DFT results

Within BEEF-vdW, Fe₃Co₂Al₃ (space group R3m, no. 160) (under 3 GPa pressure) is found to have a magnetic moment of 0.43 Bohr magnetons per atom.
CdZn4Se3Te2 (space group Cm) (+1.6% biaxial strain in the (001) plane) was studied in B3PW91, where its calculated Eg^dir equals 1.888 eV.